First-principles data

orthorhombic Cs2PtH3F3 (Fmm2); DFT (LDA) (remark: doubtful: it includes the strain energy of another functional's geometry); E_form -1.47 eV/atom
orthorhombic RbInNi2F10 (Pmma); PBE+U; E_form -2.27 eV/atom
monoclinic HfSi3O8 (P2); SevenNet-0 (machine-learned potential); E_form -2.74 eV/atom
LuBiAl2O6 (P4/mmm); DFT-PBE (remark: doubtful: it includes the strain energy of another functional's geometry); E_form -2.47 eV/atom